Simulation summary

trigonal HgZn₅Te₆ [No. 156] / PET-OMat-S (machine-learned potential) / stiffness matrix element C44: 16.10 GPa
TaTi2C2N [P-3m1] / PET-OMAD-S (machine-learned potential) / stiffness matrix element C44: 199.4 GPa / ν_VRH: 0.235 / longitudinal sound speed in the polycrystalline material: 7.558 km s⁻¹ / shear sound speed (polycrystalline): 4.446 km s⁻¹ / θD from elastic constants: 679.7 K
tetragonal NiPt₂Co [No. 119] / EAM (force field) / stiffness matrix element C44: 86.60 GPa / ν_VRH: 0.380 / longitudinal sound speed in the polycrystalline material: 4.316 km s⁻¹ / shear sound speed (polycrystalline): 1.900 km s⁻¹ / θD from elastic constants: 273.3 K
hexagonal SnIn₂CdO₆ [No. 187] / MACE-MPA-0 (machine-learned potential) / stiffness matrix element C44: 34.32 GPa / ν_VRH: 0.415
TaAs [I41md] / PBE / stiffness matrix element C44: 86.55 GPa
HgZn5S3Se3 [P3m1] / Stillinger-Weber (force field) / stiffness matrix element C44: 30.58 GPa / ν_VRH: 0.321 / longitudinal sound speed in the polycrystalline material: 4.678 km s⁻¹ / shear sound speed (polycrystalline): 2.404 km s⁻¹ / θD from elastic constants: 285.0 K
rhombohedral ZrCe [No. 166] / PET-OMat-S (machine-learned potential) / stiffness matrix element C44: 13.73 GPa / ν_VRH: 0.361 / longitudinal sound speed in the polycrystalline material: 3.225 km s⁻¹ / shear sound speed (polycrystalline): 1.502 km s⁻¹ / θD from elastic constants: 171.0 K
cubic Fe₂Th [No. 227], lattice fixed to that of ThOs₂ / PBEsol / stiffness matrix element C44: 25.30 GPa / largest on-site spin moment: 2.083 Bohr magnetons / ν_VRH: 0.333 / longitudinal sound speed in the polycrystalline material: 3.045 km s⁻¹ / shear sound speed (polycrystalline): 1.522 km s⁻¹ / θD from elastic constants: 192.0 K
trigonal Nb₄Ta₃ZrN₈ [No. 156] / PET-OMAD-S (machine-learned potential) / stiffness matrix element C44: 179.0 GPa / ν_VRH: 0.261 / longitudinal sound speed in the polycrystalline material: 6.842 km s⁻¹ / shear sound speed (polycrystalline): 3.893 km s⁻¹ / θD from elastic constants: 586.8 K
trigonal BAl₂AsSb₂ [No. 156] / PET-OMAD-S (machine-learned potential) / stiffness matrix element C44: 30.20 GPa / ν_VRH: 0.277 / HV (empirical estimate): 5.204 GPa / longitudinal sound speed in the polycrystalline material: 4.938 km s⁻¹ / shear sound speed (polycrystalline): 2.743 km s⁻¹ / θD from elastic constants: 319.1 K
rhombohedral Al₂Cu₄Pt [No. 160] / PET-OMAD-S (machine-learned potential) / stiffness matrix element C44: 60.95 GPa / ν_VRH: 0.312 / longitudinal sound speed in the polycrystalline material: 4.898 km s⁻¹ / shear sound speed (polycrystalline): 2.561 km s⁻¹ / θD from elastic constants: 361.5 K
Ti5V2C2N5 [R3m] / PET-OMAD-S (machine-learned potential) / stiffness matrix element C44: 195.3 GPa / ν_VRH: 0.247 / longitudinal sound speed in the polycrystalline material: 9.408 km s⁻¹ / shear sound speed (polycrystalline): 5.450 km s⁻¹ / θD from elastic constants: 860.2 K
wurtzite AlAs / GFN1-xTB (tight binding) / stiffness matrix element C44: 22.01 GPa / ν_VRH: 0.320 / HV (empirical estimate): 4.138 GPa / longitudinal sound speed in the polycrystalline material: 5.155 km s⁻¹ / shear sound speed (polycrystalline): 2.650 km s⁻¹ / θD from elastic constants: 316.9 K; vs measured: AlAs (F-43m): Poisson's ratio = 0.27, longitudinal speed of sound = 5.7 km/s (approximate, derived from GaAs/AlAs superlattice line frequencies with elastic model, along growth axis, Raman folded acoustic phonons); AlAs (sphalerite, F-43m): microindentation hardness = 500 kgf/mm² (50 g load), Debye temperature = 417 K
Ti2Fe4GeC [R-3m] / PET-OMat-S (machine-learned potential) / stiffness matrix element C44: 71.62 GPa
trigonal V₂Nb₄C₃N₃ [No. 156] / PET-OMat-S (machine-learned potential) / stiffness matrix element C44: 107.3 GPa / ν_VRH: 0.318 / longitudinal sound speed in the polycrystalline material: 7.595 km s⁻¹ / shear sound speed (polycrystalline): 3.924 km s⁻¹ / θD from elastic constants: 596.7 K
tetragonal PdCo₃Fe₄ [No. 123] / MACE-MPA-0 (machine-learned potential) / stiffness matrix element C44: 118.0 GPa